Simulation summary

Calculations on MgZn4Se5 (No. 82) with DFT-r2SCAN yield a shear modulus of 27 GPa and a Young's modulus of 70 GPa.
Calculations on G-lanthanum disilicate (No. 14) with DFT-r2SCAN yield a shear modulus of 41 GPa and a Young's modulus of 107 GPa.